compound & system & theory & remark & result \\
\hline
reaction Cu(acac)* → Cu* + acac* on Al-terminated θ-CuAl2(001) & acac: acetylacetonate & r2SCAN+rVV10//rev-vdW-DF2 & the same calculation in rev-vdW-DF2 missed its lab check; the surface itself rearranges; the saddle has no imaginary mode on a rigid slab & energy barrier for the surface reaction from the adsorbed initial state 0.32 eV \\
the reaction SiFI2* → SiI2* + F* on Co/Si-terminated CoSi(100) & - & r2SCAN+rVV10//rev-vdW-DF2 & the same calculation in rev-vdW-DF2 missed its lab check; the slab's lower magnetic state isn't used & energy barrier for the surface reaction from the adsorbed initial state 1.74 eV \\
loss of one O atom from adsorbed COOH to the Ru(10-11) surface, leaving COH* and O* & - & optB88-vdW//rev-vdW-DF2 & the same calculation in rev-vdW-DF2 missed its lab check & energy barrier for the surface reaction from the adsorbed initial state 0.69 eV \\
reaction SiH2Cl2* → SiH2Cl* + Cl* on Si-terminated ZrSi2(021) (axes c < a < b) & - & r2SCAN+rVV10//rev-vdW-DF2 & the same calculation in rev-vdW-DF2 missed its lab check; DFT didn't follow the whole path & energy barrier for the surface reaction from the adsorbed initial state 0.22 eV; transition-state energy relative to the gas-phase reactant -0.24 eV \\
MoCl$_{5}$* → MoCl$_{4}$* + Cl* on Mo(110) precovered with 8.0 Cl/nm² & 1.12 nm² cell & rev-vdW-DF2 & this method missed its lab check on clean surfaces' barriers; the layer rearranges into a higher form than its reference, and a lower one may exist; an adsorbed state may be short-lived; the barrier may be too high, as the path starts above the reactants' lowest state; the barrier may be too low, as DFT didn't follow the whole path & energy barrier for the surface reaction from the adsorbed initial state 0.53 eV; reverse barrier height, E$_{b}$,rev, from products at infinite separation on the surface 1.10 eV \\
decomposition of chemisorbed or physisorbed Ti(NH$_{3}$)F$_{2}$ to surface-bound Ti(NH$_{3}$)F and F on N/Ti-terminated TiN(100) & - & rev-vdW-DF2 & this method missed its lab check & energy barrier for the surface reaction from the adsorbed initial state 1.38 eV \\
cleavage of adsorbed C$_{2}$H$_{5}$ into adsorbed C$_{2}$H$_{4}$ and one H adatom on the Si-terminated (021) face of TiSi$_{2}$ in the C49 structure (lattice constants ordered a < c < b) & - & rev-vdW-DF2 & this method missed its lab check & energy barrier for the surface reaction from the adsorbed initial state 1.59 eV \\
the reaction Ir(CO)* → Ir* + CO* on Al/Ir-terminated IrAl(110) & - & rev-vdW-DF2 & this method missed its lab check & energy barrier for the surface reaction from the adsorbed initial state 0.66 eV \\
the reaction CH3C(CH2)CH2* → CH3C(CH)CH2* + H* on W(110) & - & rev-vdW-DF2 & this method missed its lab check & energy barrier for the surface reaction from the adsorbed initial state 0.41 eV \\
reaction AlCpCl* → AlCl* + (Cp)* on Al/Ni-terminated NiAl(110) & - & RPBE//rev-vdW-DF2 & - & energy barrier for the surface reaction from the adsorbed initial state 0.75 eV \\
SiCl$_{2}$SiCl$_{3}$* → SiCl$_{3}$* + SiCl$_{2}$* on Ni/Si-terminated NiSi(111) & - & rev-vdW-DF2 & this method missed its lab check; an earlier saddle may be higher & energy barrier for the surface reaction from the adsorbed initial state 0.42 eV \\
decomposition of chemisorbed or physisorbed CH$_{3}$CHCHC(CH$_{3}$)O to surface-bound CH$_{3}$CCHC(CH$_{3}$)O and H on Al/Sc-terminated Al$_{3}$Sc(111) & - & r2SCAN+rVV10//rev-vdW-DF2 & the same calculation in rev-vdW-DF2 missed its lab check & energy barrier for the surface reaction from the adsorbed initial state 0.93 eV; transition-state energy relative to the gas-phase reactant -1.46 eV \\
the reaction CH2C(O)CHCO* → CHC(O)CHCO* + H* on Co(0001) & - & RPBE//rev-vdW-DF2 & - & energy barrier for the surface reaction from the adsorbed initial state 0.96 eV \\
CHCHC(ads) → C$_{2}$H$_{2}$(ads) + C(ads) on Pt(111) & - & rev-vdW-DF2 & this method missed its lab check & energy barrier for the surface reaction from the adsorbed initial state 1.31 eV \\
formation of Al* and N(CH$_{3}$)$_{3}$* from Al(N(CH$_{3}$)$_{3}$)* over the Al-terminated (110) facet of Al$_{3}$Ti & - & r2SCAN+rVV10//rev-vdW-DF2 & the same calculation in rev-vdW-DF2 missed its lab check & energy barrier for the surface reaction from the adsorbed initial state 0.73 eV \\
the reaction AlH* → Al* + H* on Al/Rh-terminated RhAl(110) & - & RPBE//rev-vdW-DF2 & - & energy barrier for the surface reaction from the adsorbed initial state 0.48 eV \\
reaction Ir(acac)(CO)2* → Ir(acac)(CO)* + CO* on Si-terminated IrSi(011) (axes b < a < c) & acac: acetylacetonate & optB88-vdW//rev-vdW-DF2 & the same calculation in rev-vdW-DF2 missed its lab check; the saddle has no imaginary mode on a rigid slab & energy barrier for the surface reaction from the adsorbed initial state 0.34 eV; transition-state energy relative to the gas-phase reactant -2.31 eV \\
reaction Al(N(CH3)2)2(Cp)* → Al(N(CH3)2)2* + (Cp)* on Al-terminated Al3Ta(110) & - & rev-vdW-DF2 & this method missed its lab check; the barrier may be too low, as DFT didn't follow the whole path & energy barrier for the surface reaction from the adsorbed initial state 1.08 eV; transition-state energy relative to the gas-phase reactant -2.00 eV \\
Cu–CH$_{3}$C(O)CHC(CH$_{2}$)O bond cleavage in adsorbed Cu(CH$_{3}$C(O)CHC(CH$_{2}$)O) on Cu(111), with both fragments staying adsorbed & - & optB88-vdW//rev-vdW-DF2 & the same calculation in rev-vdW-DF2 missed its lab check & energy barrier for the surface reaction from the adsorbed initial state 0.61 eV \\
decomposition COH* → CO* + H* over MnP-structured RhSi (011), Si termination, axes b < a < c & - & RPBE//rev-vdW-DF2 & - & energy barrier for the surface reaction from the adsorbed initial state 0.46 eV \\
the reaction SiHN(CH3)2* → N(CH3)2* + SiH* on Si-terminated TaSi2(10-12) & - & rev-vdW-DF2 & this method missed its lab check & energy barrier for the surface reaction from the adsorbed initial state 0.30 eV \\
surface reaction CH$_{3}$N(C)CH$_{2}$CCH_ads → CH$_{3}$N(C)CH$_{2}$C_ads + CH_ads over Ni(111) & - & optB88-vdW//rev-vdW-DF2 & the same calculation in rev-vdW-DF2 missed its lab check & energy barrier for the surface reaction from the adsorbed initial state 1.18 eV \\
surface reaction CH$_{3}$C(N)NC_ads → CH$_{3}$CN_ads + CN_ads over Ir(111) & - & optB88-vdW//rev-vdW-DF2 & the same calculation in rev-vdW-DF2 missed its lab check & energy barrier for the surface reaction from the adsorbed initial state 0.87 eV \\
reaction SiH$_{2}$Cl$_{2}$(a) → SiH$_{2}$Cl(a) + Cl(a) on PtSi(011), Si termination, b < a < c axis convention & - & optB88-vdW//rev-vdW-DF2 & the same calculation in rev-vdW-DF2 missed its lab check & energy barrier for the surface reaction from the adsorbed initial state 0.52 eV; transition-state energy relative to the gas-phase reactant 0.06 eV \\
MoOCl$_{2}$* → MoCl$_{2}$* + O* on the Si-terminated tetragonal MoSi$_{2}$(112) surface & - & r2SCAN+rVV10//rev-vdW-DF2 & the same calculation in rev-vdW-DF2 missed its lab check & energy barrier for the surface reaction from the adsorbed initial state 0.33 eV \\
CH$_{3}$C(CH$_{3}$)NCHC* → CH$_{3}$C(CH$_{2}$)NCHC* + H* on the Si-terminated NiSi$_{2}$(111) surface & - & r2SCAN+rVV10//rev-vdW-DF2 & the same calculation in rev-vdW-DF2 missed its lab check & energy barrier for the surface reaction from the adsorbed initial state 0.56 eV \\
reaction Mo(cyclo[CCHCHCHCH])(Cp)* → Mo(Cp)* + cyclo[CCHCHCHCH]* on Si-terminated Mo3Si(110) & - & rev-vdW-DF2 & this method missed its lab check & energy barrier for the surface reaction from the adsorbed initial state 0.96 eV \\
CH$_{3}$OH* → CH$_{3}$O* + H* on Rh(111) already carrying 3.0 × 10¹⁴ CH$_{2}$CHCH$_{2}$/cm² & 1.01 nm² cell & optB88-vdW//rev-vdW-DF2 & the same calculation in rev-vdW-DF2 missed its lab check on clean surfaces' barriers & energy barrier for the surface reaction from the adsorbed initial state 0.69 eV; reverse barrier height, E$_{b}$,rev, from products at infinite separation on the surface 0.81 eV \\
the reaction WO* → W* + O* on Si-terminated tetragonal WSi2(112) & - & optB88-vdW//rev-vdW-DF2 & the same calculation in rev-vdW-DF2 missed its lab check; the saddle has no imaginary mode on a rigid slab; a much lower path may exist & energy barrier for the surface reaction from the adsorbed initial state 1.57 eV \\
the reaction CNH2* → CNH* + H* on Si/Ti-terminated Ti5Si3(0001) & - & RPBE//rev-vdW-DF2 & its magnetic state may differ from rev-vdW-DF2's; the program warned about an electronic state; the barrier may be too low, as DFT didn't follow the whole path & energy barrier for the surface reaction from the adsorbed initial state 0.89 eV \\
Al(CH$_{3}$)$_{2}$ClF* → Al(CH$_{3}$)$_{2}$Cl* + F* on the Al-terminated RuAl(100) surface & - & rev-vdW-DF2 & this method missed its lab check & energy barrier for the surface reaction from the adsorbed initial state 0.51 eV \\
the reaction CH3NH2* → CH3* + NH2* on Si-terminated CoSi2(111) & - & r2SCAN+rVV10//rev-vdW-DF2 & the same calculation in rev-vdW-DF2 missed its lab check & energy barrier for the surface reaction from the adsorbed initial state 1.84 eV; transition-state energy relative to the gas-phase reactant 0.46 eV \\